Computed values

We ran DFT (PBEsol) on a neutral Cu vacancy in Zr3NbCu2 (space group P4/mmm) (24-atom cell) and found that its mean density of states in a window of roughly ±0.4 eV centred on EF is 1.162 states/eV per atom.

When V substituting for Ti in TiNbCo6 (space group Fm-3m) (1 in 4) is calculated with r2SCAN-L, the mean density of states in a window of roughly ±0.4 eV centred on EF is 1.075 states/eV per atom.

We ran GFN1-xTB (tight binding) on Nb2 S5 Se3 W2 (space group Cm, No. 8) (remark: doubtful: it relaxed to a cell whose proportions differ from the given one's by over 8%) and found that its mean density of states in a window of roughly ±0.4 eV centred on EF is 0.548 states/eV per atom.

When Ca2Pt2GaSn3 (space group Cm) is calculated with vdW-DF3-opt1, the mean density of states in a window of roughly ±0.4 eV centred on EF is 0.353 states/eV per atom.

When the Sb_{As} defect (site 2 of 3) in As4 Cu3 Mn1 Sr2 (space group P-4m2, No. 115) (1 out of 16) is calculated with DFT (PBEsol) (remark: not the ground state), the mean density of states in a window of roughly ±0.4 eV centred on EF is 0.356 states/eV per atom, the spin polarisation of the electronic states near the Fermi level is -20.19 %, the total spin magnetic moment of the cell is 17.65 Bohr magnetons and the largest local spin magnetic moment μ_spin is 3.716 Bohr magnetons.

When a neutral Mo-on-Ge antisite (next to 2 Ge, 1 Mo and 5 Pd) in MoPd2Ge3 (space group Pmc21) (24-atom cell) is calculated with r2SCAN+SOC, the mean density of states in a window of roughly ±0.4 eV centred on EF is 0.353 states/eV per atom.

We ran r2SCAN+SOC on filled skutterudite BaPt4Ge12 and found that its mean density of states in a window of roughly ±0.4 eV centred on EF is 0.474 states/eV per atom.

We ran r2SCAN+SOC on RuRhGa2 (space group P4/mmm) and found that its mean density of states in a window of roughly ±0.4 eV centred on EF is 0.392 states/eV per atom.

We ran HISS on the neutral Va_{Zr} defect in Co1 Sc1 Si2 Zr1 (space group C2/m, No. 12) (supercell size: 30 atoms) and found that its mean density of states in a window of roughly ±0.4 eV centred on EF is 0.314 states/eV per atom.

When RbTl4AgO2S (space group P4/mmm) is calculated with PBEsol+D3(BJ), the mean density of states in a window of roughly ±0.4 eV centred on EF is 0.163 states/eV per atom.

When Nb substituting for Ti in HfTiV2Ge2 (space group I4mm) (1 in 5) is calculated with SG4, the mean density of states in a window of roughly ±0.4 eV centred on EF is 0.547 states/eV per atom.

We ran DFT (r2SCAN) on P2 Ru3 (space group P-3m1, No. 164) and found that its mean density of states in a window of roughly ±0.4 eV centred on EF is 0.522 states/eV per atom.

We ran r2SCAN-L on Mo1 W2 (space group C2/m, No. 12) and found that its mean density of states in a window of roughly ±0.4 eV centred on EF is 0.494 states/eV per atom.

When a neutral Zn vacancy (next to 4 Au, 4 Ca and 3 Zn) in Ca3Au4Zn7 (space group P-1) (28-atom cell) is calculated with DFT (PBEsol), the mean density of states in a window of roughly ±0.4 eV centred on EF is 0.409 states/eV per atom.

When the neutral N_{C} defect in C2 N2 Nb1 Ti3 (space group Cmmm, No. 65) (supercell size: 32 atoms) is calculated with r2SCAN+SOC, the mean density of states in a window of roughly ±0.4 eV centred on EF is 0.362 states/eV per atom.

We ran DFT (PBEsol) on Pt1 Zn7 (space group Fm-3m, No. 225) and found that its mean density of states in a window of roughly ±0.4 eV centred on EF is 0.242 states/eV per atom.

When the Sb_{Si} defect (4-fold site) in Co1 Mo2 Ni1 Si2 (space group R3m, No. 160) (1 out of 8) is calculated with vdW-DF2, the mean density of states in a window of roughly ±0.4 eV centred on EF is 0.968 states/eV per atom.

When HfNbTi3C5 (space group R3m) is calculated with HSE12, the mean density of states in a window of roughly ±0.4 eV centred on EF is 0.149 states/eV per atom.

When Ta3MnSe8 (space group Imm2) is calculated with DFT (r2SCAN) (remark: not the ground state), the mean density of states in a window of roughly ±0.4 eV centred on EF is 0.392 states/eV per atom, the spin polarisation of the electronic states near the Fermi level is -23.94 % and the largest local spin magnetic moment μ_spin is 3.150 Bohr magnetons.

We ran r2SCAN+D3(BJ)-ATM+SOC on the Sb_{Se} defect (site 4 of 4) in S4 Se4 Ta1 W3 (space group Cm, No. 8) (1 out of 8) and found that its mean density of states in a window of roughly ±0.4 eV centred on EF is 0.229 states/eV per atom.

When Ca2YCu2 (space group P4/mbm) is calculated with vdW-DF-C09, the mean density of states in a window of roughly ±0.4 eV centred on EF is 0.774 states/eV per atom.

When the Ru_{Rh} defect (next to 8 Mg and 4 Rh) in Mg2 Rh3 W1 (space group P4/mmm, No. 123) (1 out of 12) is calculated with DFT (PBEsol), the mean density of states in a window of roughly ±0.4 eV centred on EF is 0.708 states/eV per atom.

When the neutral Va_{Pu} defect (15-fold site) in B2 C1 Pu1 (space group R-3m, No. 166) (supercell size: 24 atoms) is calculated with BEEF-vdW, the mean density of states in a window of roughly ±0.4 eV centred on EF is 1.118 states/eV per atom, the spin polarisation of the electronic states near the Fermi level is 75.88 %, the total spin magnetic moment of the cell is 22.52 Bohr magnetons and the largest local spin magnetic moment μ_spin is 4.769 Bohr magnetons.

We ran BLYP on Au3Cu2 (space group P-3m1) and found that its mean density of states in a window of roughly ±0.4 eV centred on EF is 0.305 states/eV per atom.

We ran DFT (r2SCAN) on C1 Cr4 N3 Nb4 (space group Amm2, No. 38) and found that its mean density of states in a window of roughly ±0.4 eV centred on EF is 0.383 states/eV per atom.

We ran HISS on the Lu_{Hf} defect in Hf2Si (dihafnium silicide) (space group I4/mcm, No. 140) (1 out of 16) and found that its mean density of states in a window of roughly ±0.4 eV centred on EF is 0.317 states/eV per atom.

When the neutral Ni_{Al} defect (14-fold site) in Al2 Ni1 Ru2 (space group I4mm, No. 107) (supercell size: 25 atoms) is calculated with DFT (r2SCAN), the mean density of states in a window of roughly ±0.4 eV centred on EF is 1.010 states/eV per atom.

When S2 Se1 Sn2 Te1 (space group Pmc2_1, No. 26) is calculated with rev-vdW-DF2, the mean density of states in a window of roughly ±0.4 eV centred on EF is 0.212 states/eV per atom and the ΔE_mix vs. Pmc21 SnSSe and Pmc21 SnSTe is 13.51 meV/atom.

We ran hybrid DFT (HSE06) on the neutral Va_{Ga} defect (next to 3 N) in Ga3 N2 P1 (space group P3m1, No. 156) (supercell size: 24 atoms) and found that its mean density of states in a window of roughly ±0.4 eV centred on EF is 0.257 states/eV per atom.

When the neutral Al_{Cu} defect in Al9 Cu2 Pt4 (space group P-1, No. 2) (supercell size: 30 atoms) is calculated with r2SCAN+SOC, the mean density of states in a window of roughly ±0.4 eV centred on EF is 0.209 states/eV per atom.

We ran DFT (r2SCAN) on Mn1 Pt2 Zr1 (space group P4/mmm, No. 123) and found that its mean density of states in a window of roughly ±0.4 eV centred on EF is 0.537 states/eV per atom, its spin polarisation of the electronic states near the Fermi level is -70.37 % and its largest local spin magnetic moment μ_spin is 3.590 Bohr magnetons.

We ran hybrid DFT (HSE06) on the Ag_{Pd} defect (next to 6 Pd and 8 Sc) in Pd3 Rh1 Sc4 (space group P4/mmm, No. 123) (1 out of 12) and found that its mean density of states in a window of roughly ±0.4 eV centred on EF is 0.490 states/eV per atom.